First-principles data

MgFeGe2O6 (C2/c, #15) by r²SCAN+U -> net magnetic moment per magnetic atom with unconstrained spin directions 0.00 μ_B
Fe5SiO8 (R3m, #160) by r²SCAN+U -> net magnetic moment per magnetic atom with unconstrained spin directions 2.40 μ_B